short-circuited W(110)/wurtzite Al0.67Sc0.33N(0001)/W(110) capacitor, 8 cation planes thick, ordered alloy with zigzag chains of the rarer cation, bcc W strained to fit the film, abrupt single-domain model, with 1/3 N removed for each outermost cation at its top interface, polarized toward the top interface | PBEsol with a finer k-mesh on r²SCAN+rVV10 geometries (remark: not checked against measurements; includes any change in the interface's reconstruction) | energy change from the stoichiometric interface (relative to N2 at 0 K, uncorrected) 2.71 eV per N removed